Ge3Si7 [Cm], -1.6% uniaxial strain along [010]; RPBE; calculated minimum vertical band gap 0.706 eV
zincblende CuBr; GW (G0W0 from PBE); calculated minimum vertical band gap 1.236 eV; vs experiment: band gap 2.91 eV (γ, 298 K, direct)